DFT results

We ran r2SCAN ΔSCF on r2SCAN+rVV10 geometries on a C atom (in C3H7ClSi; bonded to 3 H and C) of the adsorbed product of the step O-H* + O-Si(nPr)Cl2* → (O)2Si(nPr)Cl* + HCl (earlier: Si(nPr)Cl3 binds at O-H and loses Cl as HCl) on amorphous SiO2 with 4.1 OH per nm² (coverage 0.69 per nm²) (remark: its lab check passed, but had no case like this; one small patch, and a learned potential made the glass; the surface is metastable, as it has a lower form; the product may have lower forms) and found that its core-level C 1s binding energy (from the vacuum level of the adsorbate-free surface, calibrated to one measured line) is 290.35 eV.
We ran PBEsol ΔSCF on r2SCAN+rVV10 geometries on a C atom (bonded to 3 H and C; one of 4 alike) of gaseous tetrakis(ethylmethylamido)tin (Sn(NEtMe)4) (isolated molecule) and found that its core-level C 1s binding energy (from the vacuum level, calibrated to one measured line) is 290.07 eV and its core-level C 1s binding-energy shift (relative to C bonded to 4 H in gaseous CH4) is -0.77 eV.
When a C atom (in C5H7CuO2; bonded to 3 H and C; C-C 1.50 Å) of the adsorbed product of the step Cu(acac)2 → Cu(acac)* + acac* on clean Ru(0001) surface (coverage 0.99 per nm²) is calculated with r2SCAN ΔSCF on r2SCAN+rVV10 geometries (remark: its lab check passed, but had no case like this; the product may have lower forms), the core-level C 1s binding energy (from the Fermi level, calibrated to one measured line) is 285.01 eV.
When a C atom (bonded to O and Ru, and to 2 Mo of the surface) of intact adsorbed tricarbonyl(1,3-cyclohexadiene)ruthenium on Mo(110) surface with a 1/2 ML (2×1) oxygen overlayer in threefold sites (coverage 0.89 per nm²) is calculated with r2SCAN ΔSCF on r2SCAN+rVV10 geometries (remark: its lab check passed, but had no case like this; at best metastable, as a reacted form is lower), the core-level C 1s binding energy (from the Fermi level, calibrated to one measured line) is 285.34 eV.
When a C atom (bonded to 3 H and N; C-N 1.47 Å) of intact adsorbed (3-dimethylaminopropyl)dimethylindium on bare, unpassivated amorphous InGaZnO4 (coverage 0.86 per nm²) is calculated with r2SCAN ΔSCF on r2SCAN+rVV10 geometries (remark: its lab check passed, but had no case like this; one small patch, and a learned potential made the glass; partly dissociated, with a bond stretched by over 18%; at best metastable, as a reacted form is lower), the core-level C 1s binding energy (from the vacuum level of the adsorbate-free surface, calibrated to one measured line) is 292.88 eV.
We ran RPBE ΔSCF on r2SCAN+rVV10 geometries on a C atom (bonded to O and 2 C, and to Ru of the surface) of intact adsorbed acetone on bare RuAl(110) (coverage 1.00 per nm²) (remark: its lab check passed, but had no case like this) and found that its core-level C 1s binding energy (from the Fermi level, calibrated to one measured line) is 285.36 eV.
When a C atom (in C4H10Al; bonded to 2 H, C and Al; C-C 1.54 Å, C-Al 1.97 Å) of the adsorbed product of the step O-H* + AlEt3 → O-AlEt2* + C2H6 on hydroxylated monoclinic HfO2(-111), with 2.3 terminal OH and 2.3 bridging OH per nm² (coverage 0.76 per nm²) is calculated with PBEsol ΔSCF on r2SCAN+rVV10 geometries (remark: its lab check passed, but had no case like this; the product may have lower forms), the core-level C 1s binding energy (from the vacuum level of the adsorbate-free surface, calibrated to one measured line) is 288.40 eV.
When a C atom (bonded to 3 H and Si; one of 3 alike) of intact adsorbed SiHMe3 on clean TiN(100) surface (coverage 0.86 per nm²) is calculated with r2SCAN ΔSCF on r2SCAN+rVV10 geometries (remark: its lab check passed, but had no case like this; the hole is probably overscreened in this small cell), the core-level C 1s binding energy (from the Fermi level, calibrated to one measured line) is 285.73 eV.
When a C atom (bonded to 3 H and C) of intact adsorbed EtCOOH on bare α-Al2O3(0001) (coverage 0.73 per nm²) is calculated with PBEsol ΔSCF on r2SCAN+rVV10 geometries (remark: at best metastable, as a reacted form is lower), the core-level C 1s binding energy (from the vacuum level of the adsorbate-free surface, calibrated to one measured line) is 290.78 eV.
When a C atom (in C3H9HfO3; bonded to 3 H and O; one of 3 alike) of the adsorbed product of the step Si-H* + Hf(OMe)4 → Si-Hf(OMe)3* + MeOH on hydrogen-passivated Si(100)-2×1 surface with a single H on every dimer atom (coverage 0.85 per nm²) is calculated with r2SCAN ΔSCF on r2SCAN+rVV10 geometries (remark: its lab check passed, but had no case like this; the product may have lower forms), the core-level C 1s binding energy (from the vacuum level of the adsorbate-free surface, calibrated to one measured line) is 291.61 eV.
We ran RPBE ΔSCF on r2SCAN+rVV10 geometries on a C atom (bonded to H and 2 C, and to Ir of the surface; one of 6 alike) of intact adsorbed benzene on clean Ir(111) surface (coverage 0.98 per nm²) (remark: its lab check passed, but had no case like this) and found that its core-level C 1s binding energy (from the Fermi level, calibrated to one measured line) is 284.27 eV.
When a C atom (in C2H5Zn; bonded to 3 H and C) of reacted ZnEt2 (split into C2H5Zn (on Ni and Si) and C2H5 (on Si)) on bare, unpassivated NiSi(010) (space group No. 62, Pnma setting, b shortest) (coverage 0.44 per nm²) is calculated with r2SCAN ΔSCF on r2SCAN+rVV10 geometries (remark: its lab check passed, but had no case like this; the thin slab distorts; the surface is metastable, as it has a lower form; other products may be lower), the core-level C 1s binding energy (from the Fermi level, calibrated to one measured line) is 284.20 eV.